- V2B2O5 (P-1): r²SCAN+U ρ 3.72 g/cm³, decomposition energy (negative if stable) 25 meV atom⁻¹
- V5O12 (#14): r²SCAN+U ρ 2.97 g/cm³, decomposition energy (negative if stable) 28 meV atom⁻¹
- SnAlMn4Ge (#129): r²SCAN ρ 6.55 g/cm³, decomposition energy (negative if stable) 71 meV atom⁻¹, E_coh per atom 3.49 eV per atom, density of states at the Fermi level 0.55 per eV per atom
- TaO5N (#2): r²SCAN+rVV10 ρ 5.21 g/cm³, decomposition energy (negative if stable) 30 meV atom⁻¹, E_coh per atom 5.55 eV per atom
- CrHfAs (#189): r²SCAN ρ 10.36 g/cm³, decomposition energy (negative if stable) 130 meV atom⁻¹, E_coh per atom 4.88 eV per atom, density of states at the Fermi level 0.63 per eV per atom
- RuSr2O5 (#62): r²SCAN ρ 5.57 g/cm³, decomposition energy (negative if stable) 14 meV atom⁻¹, E_coh per atom 5.17 eV per atom
- Mn2SrGe (#33): r²SCAN ρ 5.08 g/cm³, decomposition energy (negative if stable) 259 meV atom⁻¹, E_coh per atom 3.20 eV per atom, density of states at the Fermi level 0.30 per eV per atom
- Ni2BaSiO6 (#8): r²SCAN+U ρ 4.98 g/cm³, decomposition energy (negative if stable) 75 meV atom⁻¹
- SnIn2O2 (#147): r²SCAN+rVV10 ρ 7.14 g/cm³, decomposition energy (negative if stable) 70 meV atom⁻¹, E_coh per atom 4.09 eV per atom, density of states at the Fermi level 0.15 per eV per atom
- RuAg4O5 (#2): r²SCAN ρ 7.08 g/cm³, decomposition energy (negative if stable) -4 meV atom⁻¹, E_coh per atom 3.68 eV per atom
- MgNiZrO5 (Cc), no spin: r²SCAN+U ρ 5.08 g/cm³
- GaGeTe (#166): r²SCAN+rVV10 ρ 5.39 g/cm³, E_coh per atom 3.48 eV per atom; vs observed: density 5.3 g/cm³ (rhombohedral, directly measured, below X-ray density)
- BiIrO3 (Pc): r²SCAN+rVV10 ρ 10.95 g/cm³, decomposition energy (negative if stable) 102 meV atom⁻¹, E_coh per atom 4.77 eV per atom, density of states at the Fermi level 0.29 per eV per atom
- Cu6NiCo2 (#164): r²SCAN ρ 9.20 g/cm³, decomposition energy (negative if stable) 46 meV atom⁻¹, E_coh per atom 4.12 eV per atom, density of states at the Fermi level 0.49 per eV per atom
- NbFeCuO6 (#47): r²SCAN+U ρ 4.26 g/cm³, decomposition energy (negative if stable) 214 meV atom⁻¹, density of states at the Fermi level 0.36 per eV per atom
- cubic perovskite SrCoO3 (Pm-3m): r²SCAN+U ρ 5.76 g/cm³, decomposition energy (negative if stable) 85 meV atom⁻¹, density of states at the Fermi level 0.26 per eV per atom; vs observed: density 5.605 g/cm³ (perovskite, from unit-cell volume)
- YCrMoN4 (P4122): r²SCAN ρ 5.76 g/cm³, decomposition energy (negative if stable) 140 meV atom⁻¹, E_coh per atom 5.53 eV per atom
- W2La2O7 (#88): r²SCAN+U ρ 8.34 g/cm³, decomposition energy (negative if stable) 69 meV atom⁻¹
- Ga8CoMn (#221): r²SCAN ρ 6.55 g/cm³, E_coh per atom 3.17 eV per atom, density of states at the Fermi level 0.434 per eV per atom
- BiFe2SbO6 (Cmc21): r²SCAN ρ 6.62 g/cm³, decomposition energy (negative if stable) 58 meV atom⁻¹, E_coh per atom 4.59 eV per atom
- Ga3Cr2Si (#64): r²SCAN ρ 6.32 g/cm³, decomposition energy (negative if stable) 58 meV atom⁻¹, E_coh per atom 3.45 eV per atom, density of states at the Fermi level 0.23 per eV per atom
- CoC4 (#69): r²SCAN+rVV10 ρ 4.62 g/cm³, decomposition energy (negative if stable) 282 meV atom⁻¹, E_coh per atom 6.88 eV per atom, density of states at the Fermi level 0.12 per eV per atom
- CrMoTi2 (#166): r²SCAN ρ 6.46 g/cm³, decomposition energy (negative if stable) 34 meV atom⁻¹, E_coh per atom 4.65 eV per atom, density of states at the Fermi level 0.83 per eV per atom
- Ga3InO6 (#146): r²SCAN ρ 6.74 g/cm³, decomposition energy (negative if stable) 44 meV atom⁻¹, E_coh per atom 4.78 eV per atom